First-principles data

When Hf2RhV3 [R-3m] is calculated with r²SCAN, the elastic constant (C11) is 265 GPa, the elastic constant (C12) is 126 GPa, the elastic constant (C13) is 146 GPa, the elastic constant (C33) is 294 GPa, the elastic constant (C44) is 84.8 GPa and the elastic constant (C14) is 11.6 GPa.
When CrF2O2 [P21/c] is calculated with r2SCAN+rVV10, the elastic constant (C11) is 28.5 GPa, the elastic constant (C12) is 9.0 GPa, the elastic constant (C13) is 18.3 GPa, the elastic constant (C22) is 33.4 GPa, the elastic constant (C23) is 11.4 GPa and the elastic constant (C33) is 67.2 GPa.
When BiPd6 [R-3m] is calculated with r²SCAN (remark: elastically unstable), the elastic constant (C11) is 242 GPa, the elastic constant (C12) is 131 GPa, the elastic constant (C13) is 98.6 GPa, the elastic constant (C33) is 272 GPa, the elastic constant (C44) is 22.2 GPa and the elastic constant (C14) is 40.5 GPa.
When C14H8CuN8 [Cc] is calculated with r2SCAN+rVV10, the elastic constant (C44) is 3.7 GPa, the elastic constant (C55) is 6.1 GPa, the elastic constant (C66) is 1.8 GPa, the elastic constant (C15) is 6.5 GPa, the elastic constant (C25) is -0.4 GPa and the elastic constant (C35) is 1.1 GPa.
We ran r2SCAN+rVV10 on Ca2GaGeP [P21/m] and found that its elastic constant (C46) is 0.6 GPa.
We ran r²SCAN on Al12CoCr [Amm2] and found that its elastic constant (C44) is 72.6 GPa, its elastic constant (C55) is 66.8 GPa and its elastic constant (C66) is 50.9 GPa.
When Al3Sn2Y3Zn [P-62m] is calculated with r²SCAN, the elastic constant (C11) is 124 GPa, the elastic constant (C12) is 53.5 GPa, the elastic constant (C13) is 48.3 GPa, the elastic constant (C33) is 136 GPa and the elastic constant (C44) is 60.0 GPa.
We ran r²SCAN on SrRhIrO6 [P312] and found that its elastic constant (C11) is 206 GPa, its elastic constant (C12) is 116 GPa, its elastic constant (C13) is 69.0 GPa, its elastic constant (C33) is 102 GPa, its elastic constant (C44) is 40.1 GPa and its elastic constant (C15) is -12.5 GPa.
When Fe3IrSc2 [R-3m] is calculated with r²SCAN, the elastic constant (C11) is 239 GPa, the elastic constant (C12) is 90.1 GPa, the elastic constant (C13) is 90.4 GPa, the elastic constant (C33) is 284 GPa, the elastic constant (C44) is 83.7 GPa and the elastic constant (C14) is 18.6 GPa.
When ScHfZr4 [Immm] is calculated with r²SCAN, the elastic constant (C44) is 48.0 GPa, the elastic constant (C55) is 64.9 GPa and the elastic constant (C66) is 47.7 GPa.
When CoSeO3·H2O [P21/c] is calculated with r2SCAN+U+rVV10, the elastic constant (C46) is 3.6 GPa.
When AgNiP4O12 [C2/c] is calculated with r2SCAN+U, the elastic constant (C44) is 54.1 GPa, the elastic constant (C55) is 31.5 GPa, the elastic constant (C66) is 29.2 GPa, the elastic constant (C15) is 0.4 GPa, the elastic constant (C25) is -8.4 GPa and the elastic constant (C35) is -11.3 GPa.